amorphous InGaZnO4 of low density (4.75 g/cm³), O atom (neighbours Ga at 1.87 Å (which has 4 O), In at 2.11 Å (4 O), In at 2.12 Å (5 O); 3.29 Å from the defect) at an O vacancy (charge 0; the missing O was bonded to 3 In and 1 Ga; nearest metals In at 1.6 Å, In at 2.2 Å, In at 2.5 Å, Ga at 2.6 Å and Zn at 3.4 Å) by DFT-r2SCAN (remark: such values missed their lab check; a learned potential made the glass) => ¹⁷O quadrupole coupling constant (C_Q) 5.24 MHz, η (EFG) 0.69
alpha-quartz silica, O vacancy (V_O), net spin 0 μB at charge 0 and 1 μB at charge -1 by HISS (remark: the same atoms are lower as another defect) => generalized coordinate change ΔQ, charge states 0/-1 4.47 amu^½ Å, peak atomic displacement for the 0/-1 charge-state pair 0.49 Å